| compound | symmetry | case | method | remark | result |
|---|---|---|---|---|---|
| NbW3TiC5 | P3m1 | - | DFT-PBEsol | - | elastic constant C13 158.4 GPa; elastic constant C33 826.6 GPa; elastic constant C44 68.75 GPa; largest spin moment on one atom 0.165 μB; Poisson's ratio (Hill average) 0.319; longitudinal speed of sound in a polycrystal 6.643 km/s |
| In5GaAsPSb4 | Cm | - | vdW-DF-cx | - | theoretical band gap 0.00 eV |
| Mg4CdS5 | I-4m2 | - | TASK | - | electron effective mass 0.41 m_e |
| Cd3Zn4Se7 | R3m | - | MACE-MPA-0+D3(BJ) (machine-learned potential) | - | volume 25.3 Å³/atom |
| Rb2NaP | P63/mmc | (0001) plane strained biaxially by +1.5% | rSCAN | - | energy relative to the unstrained cell 1.374 meV/atom; mean in-plane stress, positive in tension 0.508 GPa |
| Pt4Au | C2/m | - | DFT-r2SCAN | - | formation energy 0.02 eV/atom |
| BaNiLiGa | R3m | - | DFT (LDA) | - | density of states within about 0.2 eV of the Fermi level 0.795 states/eV per atom; mean Fermi velocity 2.925 10⁵ m/s |
| Ta3Al5 | Pmmm | - | MACE-MPA-0 (machine-learned potential) | - | bulk modulus 167 GPa |
| TaGeSi | F222 | - | DFT-r2SCAN | - | formation energy -0.26 eV/atom |
| BeMg3Te4 | I-42m | - | TASK | - | theoretical smallest direct gap 3.925 eV |
| TiPd4 | I4/m | - | DFT-r2SCAN | - | lowest optical phonon at the zone centre (negative if imaginary) 115.7 cm⁻¹ |
| 1T-hafnium diselenide | P-3m1 | +3% shear, axes [1-100] and [0001] | optB86b-vdW | - | energy relative to the unstrained cell 0.791 meV/atom; shear stress 0.325 GPa |
| Ag2Al3 | P-3m1 | - | DFT-HSE06 | - | density of states within about 0.2 eV of the Fermi level 0.288 states/eV per atom |
| MgLu2Al7 | P-4m2 | - | PET-OMat-S (machine-learned potential) | - | volume 20.1 Å³/atom |
| CuAuIn4 | P4/mmm | - | PET-OMat-S (machine-learned potential) | - | shear modulus (Hill average) 22.54 GPa; Young's modulus (Hill average) 59.26 GPa; elastic constant C11 82.23 GPa; elastic constant C12 35.02 GPa; elastic constant C13 40.61 GPa; elastic constant C33 83.25 GPa |
| In2Al3As3P2 | R3m | (0001) plane strained biaxially by +0.5% | DFT-PBEsol | without LO-TO splitting | highest zone-center phonon 439 cm-1 |